According to PBEsol + Boltzmann transport with a constant mean free path, Nb4B3C2 (Cmcm) (r2SCAN structure, axes c < a < b) (remark: the same calculation in r2SCAN missed its lab check; so anisotropic that a polycrystal's value can lie far from the mean) has an ordinary weak-field Hall coefficient at 295 K (negative if electron-like) (field along a) of -4.34 ×10⁻¹⁰ m³/C, an ordinary weak-field Hall coefficient at 295 K (negative if electron-like) (field along b) of -5.49 ×10⁻¹⁰ m³/C, an ordinary weak-field Hall coefficient at 295 K (negative if electron-like) (field along c) of -4.54 ×10⁻¹⁰ m³/C and an ordinary weak-field Hall coefficient at 295 K (negative if electron-like) (averaged over directions) of -4.79 ×10⁻¹⁰ m³/C.